Computed values

[DFT-HSE06] Pb4OSe3 (P4/nmm): calculated band gap = 0.93 eV